Simulation summary

Compound  System  Theory  Remark  Aluminum partial atomic charge (IAO scheme, ground state) [e]
a-Al<sub>2</sub>O<sub>3</sub>-coated a-InGaZnO<sub>4</sub>  Al atom (bonded to 4 O at 1.69 to 1.82 Å; 2.8 Å from the defect's centre; 4.0 Å into the amorphous Al2O3 from the interface) at an O vacancy with added N (charge +4; spin moment 1 μB; 1.5 Å into the amorphous Al2O3 from the interface) in a stack  HSE  one small model of the interface; includes a wider rearrangement of the stack; an unsure alignment; atoms move off their sites  1.36
a-Al<sub>2</sub>O<sub>3</sub>-coated a-In<sub>3</sub>GaZn<sub>2</sub>O<sub>8</sub>  Al atom (bonded to 1 F at 1.73 Å and 3 O at 1.77 to 1.80 Å; bonded to the added F; 1.3 Å into the amorphous Al2O3 from the interface) at an O vacancy with added H and F (charge +2; 1.5 Å into the amorphous Al2O3 from the interface) in a stack  HSE  one small model of the interface; includes a wider rearrangement of the stack  1.39
Al<sub>2</sub>O<sub>3</sub> on (0001)-oriented SiC (4H polytype)  Al atom (bonded to 2 O at 1.77 to 1.79 Å, 1 C at 1.97 Å and 1 Al at 2.59 Å; 2.0 Å from the defect's centre; 1.1 Å into the amorphous Al2O3 from the interface at the C face (000-1) of 4H-SiC) at an O vacancy (charge -1; spin moment 1 μB; 1.8 Å into the amorphous Al2O3 from the interface at the C face (000-1) of 4H-SiC) in a stack  HSE  one small model of the interface  0.90
a-HfO<sub>2</sub>-coated a-Al<sub>2</sub>O<sub>3</sub>  Al atom (bonded to 4 O at 1.81 to 2.06 Å; 1.7 Å from the defect's centre; at the interface) at an O vacancy (charge -2; 0.5 Å into the amorphous HfO2 from the interface) in a stack  HSE  one small model of the interface; includes a wider rearrangement of the stack  0.88